Computed values

[HSE06] N vacancy near the interface of SiO2 on Si3N4 (model 2), in a-Si3N4 6.3 Å from interface 2, at a site bound to 3 Si, Fermi energy at the a-Si3N4 valence-band edge, against the isolated N2 molecule (remark: one site in one model; the defect moves or rebonds away from this site; not converged with the cell's size; not checked against measurements): formation energy (charge -2) = 9.88 eV, formation energy (charge -3) = 13.84 eV
[RPBE on r2SCAN+rVV10 geometries] hexagonal wurtzite Ga0.67Sc0.33N(0001) slab between the Al-terminated (001) surfaces of two NiAl electrodes shorted together, abrupt-interface single-domain slab with 8 cation planes, minority cations forming ordered zigzag chains, film lattice imposed in plane on CsCl-type NiAl (remark: the same calculation in HSE06 missed its lab check): electron barrier (interface that the polarization points away from) = 0.77 eV, electron barrier (interface that the polarization points toward) = 1.71 eV, hole barrier (interface that the polarization points away from) = 2.43 eV, hole barrier (interface that the polarization points toward) = 1.49 eV